- Bi(CO$_{3}$)F [P-6m2]: a learned potential energy above this phase of the lowest-lying other polymorph found by crystal structure prediction (both optimised with a machine-learned force field) -52 meV atom⁻¹